Computed values

* RbGaCr2O8 (C2/m), (100) surface, ending in O over O, from the bulk band edges: HSE06 conduction band minimum below the vacuum level 5.61 eV